## In4SiGeS2Te4 (space group Amm2)
r2SCAN-L results
remark: doubtful: it includes the strain energy of another functional's geometry
formation energy referenced to the I4mm phases of In2GeSTe2 and In2SiSTe2: 15.61 meV per atom